Simulation summary

formula, space group, system, functional, P–Te nearest-neighbour bond length for charge +3 [angstrom], P–Te nearest-neighbour bond length for charge -1 [angstrom]
Bi₃SbTe₆, #166, "Pᵢ center, chemically ordered alloy", HSE06, 2.49, 2.43